First-principles data

formula, space group, case, functional, remark, result
BaNiCu2, R3m, "+2% biaxial strain in the (0001) plane, other dimensions held", DFT-r2SCAN, -, "density of states within about 0.2 eV of the Fermi level 0.549 states/eV per atom; mean Fermi velocity 5.130 10⁵ m/s; energy relative to the unstrained cell 8.867 meV/atom; mean in-plane stress, positive in tension 3.543 GPa"
monoclinic benzene (C6H6), -, +1.5% biaxial strain in the (001) plane, rVV10, doubtful, hole mass (harmonic mean over directions) 2.540 m_e
HfZrMg4, Immm, -, MACE-MPA-0 (machine-learned potential), -, lowest optical phonon at the zone centre (negative if imaginary) 31.31 cm⁻¹
copper selenophosphate, I-42m, -, vdW-DF3-opt1, -, lowest optical phonon at the zone centre (negative if imaginary) 49.39 cm⁻¹
Mn4OsGe, Cmmm, -, DFT-r2SCAN, -, density of states within about 0.2 eV of the Fermi level 0.836 states/eV per atom; spin polarisation near the Fermi level 6.62 %; largest spin moment on one atom 2.692 μB
La3Li3Sb4, I-43d, -, DFT-HSE06, -, theoretical smallest direct gap 0.585 eV
Cu2ZnGaTe4, I-4, -1% uniaxial strain along [100], DFT-PBEsol, -, "density of states within about 0.2 eV of the Fermi level 0.408 states/eV per atom; energy relative to the unstrained cell 0.502 meV/atom; uniaxial stress, positive in tension -0.588 GPa"
NbMnC, P-62m, on the lattice of HfMnC, rSCAN, -, density of states within about 0.2 eV of the Fermi level 0.631 states/eV per atom
Ga5Al3Te3Se5, P3m1, at 1 GPa, HSE06+D3, -, mean electron effective mass 0.48 electron masses
H2TeNF5, P2_1, -, rev-vdW-DF2, -, hole mass (harmonic mean over directions) 4.731 m_e
Hf3Zr3FeSb2, P-62m, -, mBEEF, doubtful: it includes the strain energy of another functional's geometry, formation energy -0.55 eV per atom
Sc3Ni2Al, P4/mmm, -, DFT-HSE06, -, theoretical band gap 0.00 eV